formula  space group  functional  mean atomic volume [Å³ per atom]
Ba₄SbTe₂I  I4/mmm  SevenNet-l3i5 (machine-learned potential)  45